Calculated properties

* Sc2NiP [Amm2, #38]: PBEsol polycrystalline shear wave velocity 3.912 km s⁻¹, θD^el 510.6 K
* NaAgLiRhH6 [F-43m, #216]: vdW-DF3-opt1 polycrystalline shear wave velocity 2.638 km s⁻¹, θD^el 424.1 K
* InGa3BNP4 [Cm]: PET-OMAD-S (machine-learned potential) polycrystalline shear wave velocity 3.404 km s⁻¹, θD^el 437.3 K
* V4FeNi [P4/mmm]: PBEsol polycrystalline shear wave velocity 2.664 km s⁻¹, θD^el 391.0 K
* Mg2Ge2PBi2As [C2]: PBEsol polycrystalline shear wave velocity 1.784 km s⁻¹, θD^el 196.6 K
* SrAl [Cmcm]: PBEsol polycrystalline shear wave velocity 2.256 km s⁻¹, θD^el 234.5 K
* Hf2Zr4Ni3Ru3 [I4/mmm, #139]: PBEsol polycrystalline shear wave velocity 2.116 km s⁻¹, θD^el 280.2 K
* Au2SiS3 [Cmc21]: PBEsol polycrystalline shear wave velocity 1.188 km s⁻¹, θD^el 138.0 K
* GaAl2Sb3 [Imm2]: r2SCAN polycrystalline shear wave velocity 2.673 km s⁻¹, θD^el 286.4 K
* Rb2K2Sr3CaSb4 [Fmm2, #42]: PET-OMat-S (machine-learned potential) polycrystalline shear wave velocity 1.467 km s⁻¹, θD^el 137.6 K
* Hg6S2Te3Se [P1, #1]: PET-MAD-S 1.6 (machine-learned potential) polycrystalline shear wave velocity 1.311 km s⁻¹, θD^el 139.7 K
* Zn2CdHgS3Se [Amm2, #38]: Stillinger-Weber (force field) polycrystalline shear wave velocity 2.305 km s⁻¹, θD^el 269.7 K
* InAlPSb [P2221]: PBEsol polycrystalline shear wave velocity 2.550 km s⁻¹, θD^el 282.3 K
* Cs3Rb3Au4I2 [C2/m, #12]: MACE-MPA-0 (machine-learned potential) polycrystalline shear wave velocity 1.018 km s⁻¹, θD^el 92.12 K
* ZrScRu2Co4C2 [I4/mmm, #139]: MACE-MPA-0 (machine-learned potential) polycrystalline shear wave velocity 3.217 km s⁻¹, θD^el 467.4 K
* HfTiSi2O8 [I-4m2, #119]: PET-OMAD-S (machine-learned potential) polycrystalline shear wave velocity 4.389 km s⁻¹, θD^el 672.2 K
* TaNb3Co4Ge4 [P-43m, #215]: PBEsol polycrystalline shear wave velocity 3.424 km s⁻¹, θD^el 460.6 K
* Zr2VFe3 [R-3m, #166]: PBEsol polycrystalline shear wave velocity 2.723 km s⁻¹, θD^el 378.1 K
* Rb2AcYTe3S [Pm]: PET-MAD-S 1.6 (machine-learned potential) polycrystalline shear wave velocity 1.914 km s⁻¹, θD^el 188.3 K
* Sc2InYN4 [P2/m, #10]: N12 polycrystalline shear wave velocity 4.528 km s⁻¹, θD^el 649.8 K
* Pd3Pt3Ag2 [C2/m, #12]: PET-MAD-S 1.6 (machine-learned potential) polycrystalline shear wave velocity 1.860 km s⁻¹, θD^el 250.0 K
* CsNaLi2Sn2S4 [Cm, #8]: PBEsol polycrystalline shear wave velocity 1.147 km s⁻¹, θD^el 128.2 K
* Sc4GaAs5 [Imm2, #44]: PBEsol polycrystalline shear wave velocity 1.354 km s⁻¹, θD^el 153.7 K
* WVC2 [Pmm2]: PBEsol polycrystalline shear wave velocity 4.296 km s⁻¹, θD^el 666.4 K
* Rb2TiBrCl5 [I4mm, #107]: PBEsol polycrystalline shear wave velocity 1.480 km s⁻¹, θD^el 161.9 K
* Y2Mn2IrRuGe4 [C222, #21]: PET-OMat-S (machine-learned potential) polycrystalline shear wave velocity 2.639 km s⁻¹, θD^el 337.6 K
* Cd2Zn4SOTe4 [C2, #5]: PBEsol polycrystalline shear wave velocity 1.847 km s⁻¹, θD^el 211.7 K
* Ba3CaSi8 [R32, #155]: HSE06 polycrystalline shear wave velocity 3.155 km s⁻¹, θD^el 359.7 K
* Al3InS4Se2 [Cm, #8]: PBEsol polycrystalline shear wave velocity 2.271 km s⁻¹, θD^el 254.7 K
* NbNi [P2_1/m, #11]: r2SCAN polycrystalline shear wave velocity 2.777 km s⁻¹, θD^el 384.8 K
* MnRh2Al3 [P4/mmm]: HSE06 polycrystalline shear wave velocity 3.709 km s⁻¹, θD^el 511.4 K
* Sc2TiO5 [Cmcm, #63]: PBEsol polycrystalline shear wave velocity 4.255 km s⁻¹, θD^el 614.7 K